We ran r2SCAN+rVV10 on a sheet of ZrNb2Te6 (C2/m) (1 layer) and found that its work function Φ is 4.84 eV.

When a sheet of HfNbSn2S8 (Pm) (1 layer) is calculated with HSE06+D3(BJ), the work function Φ is 5.76 eV.

We ran r2SCAN+D3(BJ)-ATM on the SnHgS2 (11-20) surface (P-3m1) (10.9 Å film) and found that its work function Φ is 4.60 eV.

We ran r2SCAN+SOC on the BaRh2Zn2 (100) surface (I4/mmm) (11.2 Å film) and found that its work function Φ is 3.56 eV.

We ran PBEsol on the Ta6Ru7 (10-11) surface (R-3m) (4.4 Å film) and found that its work function Φ is 4.26 eV.

When a (0001)-oriented film of TaRu3 (about 9 Å thick, with Co for the outermost Ru) is calculated with r2SCAN (remark: doubtful), the work function Φ is 4.55 eV.

We ran rev-vdW-DF2 on the TiBi2 (100) surface (Fddd) (7.2 Å film) and found that its work function Φ is 4.35 eV.

We ran r2SCAN+SOC on the Hf2ZrRhAu2Al3 (010) surface (Amm2) (5.8 Å film) and found that its work function Φ is 3.57 eV.

We ran r2SCAN+rVV10 on the MgTi2Mo (110) surface (P4/mmm) (9.1 Å film) and found that its work function Φ is 4.39 eV.

We ran r2SCAN on a (001)-oriented film of CaGaAl2 (about 11 Å thick (on the ordered crystal's own axes)) and found that its work function Φ is 3.79 eV.

When the Zr2RhAu6 (001) surface (C2/m) (6.2 Å film) is calculated with r2SCAN, the work function Φ is 4.87 eV.

When the (10-11) surface of Ni6Zn8Ga (R-3) (11.1 Å film) is calculated with HSE06, the work function Φ is 4.21 eV.

When the CaMnAsH (100) surface (P4/nmm) (5.7 Å film) is calculated with mBEEF, the work function Φ is 3.17 eV.

When the SrCaAg (100) surface (I4mm) (9.5 Å film) is calculated with EV93, the work function Φ is 2.75 eV.

When the ordered Hf0.5Zr1.5Pd (110) surface (P4mm) (9.3 Å film) is calculated with MS-PBEl, the work function Φ is 3.63 eV.

When the TaMo (010) surface (C2/m) (9.0 Å film) is calculated with r2SCAN, the work function Φ is 4.63 eV.